Relaxed structures from a DFT study of GaP (F-43m); in shear on (111) along [1-10]

They can include metastable forms, forms that only their symmetry keeps from distorting, and reference structures, such as a clean host or a free molecule. Many lattices were held, and may come from another functional.

The crystal (1 Ga and 1 P atoms), relaxed in r2SCAN with its shear strain held at 1.4% and its other strains free:
2
Lattice="-1.8871 -1.1136 3.1481 1.9676 -1.1136 3.1481 0.0517 2.2253 3.1481" pbc="T T T"
P 0.035 0 2.361
Ga 1.966 -1.114 3.148

The crystal (1 Ga and 1 P atoms), relaxed in r2SCAN with its shear strain held at 3.5% and its other strains free:
2
Lattice="-1.8259 -1.1193 3.1483 2.0269 -1.1193 3.1483 0.1295 2.2206 3.1483" pbc="T T T"
P 0.087 -0.005 2.361
Ga 2.022 -1.119 3.149

The crystal (1 Ga and 1 P atoms), relaxed in r2SCAN with its shear strain held at 7% and its other strains free:
2
Lattice="-1.7215 -1.1359 3.1501 2.1235 -1.1359 3.1501 0.259 2.2072 3.1501" pbc="T T T"
P 0.175 -0.016 2.361
Ga 2.114 -1.136 3.152

The crystal (1 Ga and 1 P atoms), relaxed in r2SCAN with its shear strain held at 10.5% and its other strains free:
2
Lattice="-1.6148 -1.1611 3.1537 2.2173 -1.1611 3.1537 0.389 2.1861 3.1537" pbc="T T T"
P 0.262 -0.033 2.361
Ga 2.203 -1.162 3.158

The crystal (1 Ga and 1 P atoms), relaxed in r2SCAN with its shear strain held at 14% and its other strains free:
2
Lattice="-1.5064 -1.2011 3.1564 2.3085 -1.2011 3.1564 0.52 2.1534 3.1564" pbc="T T T"
P 0.349 -0.061 2.359
Ga 2.29 -1.202 3.164

The crystal (1 Ga and 1 P atoms), relaxed in r2SCAN with its shear strain held at 17.5% and its other strains free:
2
Lattice="-1.3973 -1.2473 3.1582 2.3985 -1.2473 3.1582 0.6515 2.115 3.1582" pbc="T T T"
P 0.436 -0.093 2.357
Ga 2.376 -1.249 3.17

The crystal (1 Ga and 1 P atoms), relaxed in r2SCAN with its shear strain held at 21% and its other strains free:
2
Lattice="-1.287 -1.3032 3.1596 2.4865 -1.3032 3.1596 0.7836 2.0682 3.1596" pbc="T T T"
P 0.522 -0.133 2.354
Ga 2.46 -1.305 3.175

The crystal (1 Ga and 1 P atoms), relaxed in r2SCAN with its shear strain held at 24.5% and its other strains free:
2
Lattice="-1.1765 -1.3571 3.1586 2.5744 -1.3571 3.1586 0.9158 2.0218 3.1586" pbc="T T T"
P 0.609 -0.17 2.348
Ga 2.543 -1.36 3.18

The crystal (1 Ga and 1 P atoms), relaxed in r2SCAN with its shear strain held at 28% and its other strains free:
2
Lattice="-1.0648 -1.4199 3.1532 2.6637 -1.4199 3.1532 1.0453 1.9654 3.1532" pbc="T T T"
P 0.698 -0.217 2.337
Ga 2.627 -1.422 3.181

The crystal (1 Ga and 1 P atoms), relaxed in r2SCAN with its shear strain held at 35% and its other strains free:
2
Lattice="-0.8339 -1.5513 3.1318 2.8445 -1.5513 3.1318 1.2946 1.8464 3.1318" pbc="T T T"
P 0.88 -0.313 2.304
Ga 2.791 -1.552 3.177

The crystal (1 Ga and 1 P atoms), relaxed in r2SCAN with its shear strain held at 38.5% and its other strains free:
2
Lattice="-0.711 -1.6022 3.1212 2.9423 -1.6022 3.1212 1.4045 1.8 3.1212" pbc="T T T"
P 0.974 -0.35 2.284
Ga 2.877 -1.604 3.178

The crystal (1 Ga and 1 P atoms), relaxed in r2SCAN with its shear strain held at 31.5% and its other strains free:
2
Lattice="-0.9497 -1.488 3.1439 2.7529 -1.488 3.1439 1.1715 1.9041 3.1439" pbc="T T T"
P 0.788 -0.267 2.322
Ga 2.708 -1.489 3.18

The crystal (1 Ga and 1 P atoms), relaxed in PBEsol with its shear strain held at 1.4% and its other strains free:
2
Lattice="-1.8832 -1.1115 3.1417 1.9636 -1.1115 3.1417 0.0516 2.2207 3.1417" pbc="T T T"
P 0.035 -0.001 2.356
Ga 1.962 -1.112 3.142

The crystal (1 Ga and 1 P atoms), relaxed in PBEsol with its shear strain held at 3.5% and its other strains free:
2
Lattice="-1.822 -1.1172 3.1422 2.0226 -1.1172 3.1422 0.1293 2.216 3.1422" pbc="T T T"
P 0.087 -0.005 2.356
Ga 2.018 -1.117 3.143

The crystal (1 Ga and 1 P atoms), relaxed in PBEsol with its shear strain held at 7% and its other strains free:
2
Lattice="-1.718 -1.1343 3.1435 2.1184 -1.1343 3.1435 0.2592 2.2026 3.1435" pbc="T T T"
P 0.175 -0.016 2.356
Ga 2.108 -1.135 3.145

The crystal (1 Ga and 1 P atoms), relaxed in PBEsol with its shear strain held at 10.5% and its other strains free:
2
Lattice="-1.6114 -1.1625 3.1463 2.2114 -1.1625 3.1463 0.3895 2.1792 3.1463" pbc="T T T"
P 0.262 -0.036 2.355
Ga 2.197 -1.163 3.151

The crystal (1 Ga and 1 P atoms), relaxed in PBEsol with its shear strain held at 14% and its other strains free:
2
Lattice="-1.5036 -1.2014 3.1487 2.302 -1.2014 3.1487 0.5209 2.1472 3.1487" pbc="T T T"
P 0.349 -0.063 2.353
Ga 2.283 -1.202 3.157

The crystal (1 Ga and 1 P atoms), relaxed in PBEsol with its shear strain held at 17.5% and its other strains free:
2
Lattice="-1.3942 -1.2493 3.1499 2.3905 -1.2493 3.1499 0.6528 2.107 3.1499" pbc="T T T"
P 0.436 -0.097 2.35
Ga 2.367 -1.251 3.162

The crystal (1 Ga and 1 P atoms), relaxed in PBEsol with its shear strain held at 21% and its other strains free:
2
Lattice="-1.2837 -1.3058 3.1491 2.4776 -1.3058 3.1491 0.7851 2.0586 3.1491" pbc="T T T"
P 0.524 -0.137 2.344
Ga 2.449 -1.307 3.167

The crystal (1 Ga and 1 P atoms), relaxed in PBEsol with its shear strain held at 24.5% and its other strains free:
2
Lattice="-1.1721 -1.3699 3.1431 2.564 -1.3699 3.1431 0.917 2.0022 3.1431" pbc="T T T"
P 0.613 -0.183 2.333
Ga 2.529 -1.371 3.167

The crystal (1 Ga and 1 P atoms), relaxed in PBEsol with its shear strain held at 31.5% and its other strains free:
2
Lattice="-0.9457 -1.5075 3.1209 2.738 -1.5075 3.1209 1.1762 1.8778 3.1209" pbc="T T T"
P 0.792 -0.285 2.3
Ga 2.688 -1.507 3.162

The crystal (1 Ga and 1 P atoms), relaxed in PBEsol with its shear strain held at 35% and its other strains free:
2
Lattice="-0.8263 -1.5686 3.1069 2.831 -1.5686 3.1069 1.2937 1.8194 3.1069" pbc="T T T"
P 0.885 -0.331 2.277
Ga 2.77 -1.567 3.16

The crystal (1 Ga and 1 P atoms), relaxed in PBEsol with its shear strain held at 28% and its other strains free:
2
Lattice="-1.0601 -1.4376 3.1341 2.6504 -1.4376 3.1341 1.0484 1.9417 3.1341" pbc="T T T"
P 0.702 -0.233 2.319
Ga 2.608 -1.438 3.166

The crystal (1 Ga and 1 P atoms), relaxed in RPBE with its shear strain held at 1.4% and its other strains free:
2
Lattice="-1.9226 -1.1347 3.2077 2.0049 -1.1347 3.2077 0.0524 2.2674 3.2077" pbc="T T T"
P 0.036 0 2.406
Ga 2.003 -1.135 3.208

The crystal (1 Ga and 1 P atoms), relaxed in RPBE with its shear strain held at 3.5% and its other strains free:
2
Lattice="-1.8598 -1.1395 3.2081 2.0657 -1.1395 3.2081 0.1308 2.2634 3.2081" pbc="T T T"
P 0.089 -0.004 2.406
Ga 2.061 -1.14 3.209

The crystal (1 Ga and 1 P atoms), relaxed in RPBE with its shear strain held at 7% and its other strains free:
2
Lattice="-1.753 -1.1554 3.2098 2.1644 -1.1554 3.2098 0.2621 2.2506 3.2098" pbc="T T T"
P 0.177 -0.015 2.405
Ga 2.155 -1.156 3.212

The crystal (1 Ga and 1 P atoms), relaxed in RPBE with its shear strain held at 10.5% and its other strains free:
2
Lattice="-1.644 -1.182 3.2133 2.2606 -1.182 3.2133 0.3937 2.2286 3.2133" pbc="T T T"
P 0.266 -0.033 2.406
Ga 2.247 -1.183 3.218

The crystal (1 Ga and 1 P atoms), relaxed in RPBE with its shear strain held at 14% and its other strains free:
2
Lattice="-1.5338 -1.2187 3.2169 2.3547 -1.2187 3.2169 0.5261 2.1984 3.2169" pbc="T T T"
P 0.355 -0.058 2.405
Ga 2.337 -1.22 3.224

The crystal (1 Ga and 1 P atoms), relaxed in RPBE with its shear strain held at 17.5% and its other strains free:
2
Lattice="-1.4218 -1.2633 3.2201 2.447 -1.2633 3.2201 0.6586 2.1612 3.2201" pbc="T T T"
P 0.443 -0.089 2.404
Ga 2.425 -1.265 3.231

The crystal (1 Ga and 1 P atoms), relaxed in RPBE with its shear strain held at 21% and its other strains free:
2
Lattice="-1.3086 -1.3156 3.2223 2.5378 -1.3156 3.2223 0.7914 2.1167 3.2223" pbc="T T T"
P 0.532 -0.126 2.401
Ga 2.511 -1.318 3.238

The crystal (1 Ga and 1 P atoms), relaxed in RPBE with its shear strain held at 24.5% and its other strains free:
2
Lattice="-1.1947 -1.373 3.2223 2.6288 -1.373 3.2223 0.9233 2.0675 3.2223" pbc="T T T"
P 0.621 -0.167 2.396
Ga 2.597 -1.376 3.244

The crystal (1 Ga and 1 P atoms), relaxed in RPBE with its shear strain held at 28% and its other strains free:
2
Lattice="-1.0796 -1.4345 3.2188 2.7194 -1.4345 3.2188 1.0543 2.0136 3.2188" pbc="T T T"
P 0.711 -0.211 2.387
Ga 2.682 -1.437 3.246

The crystal (1 Ga and 1 P atoms), relaxed in RPBE with its shear strain held at 35% and its other strains free:
2
Lattice="-0.8411 -1.5603 3.198 2.9051 -1.5603 3.198 1.3036 1.8998 3.198" pbc="T T T"
P 0.899 -0.303 2.354
Ga 2.848 -1.562 3.242

The crystal (1 Ga and 1 P atoms), relaxed in RPBE with its shear strain held at 31.5% and its other strains free:
2
Lattice="-0.9617 -1.4974 3.2105 2.8117 -1.4974 3.2105 1.1808 1.9572 3.2105" pbc="T T T"
P 0.804 -0.257 2.373
Ga 2.765 -1.5 3.246
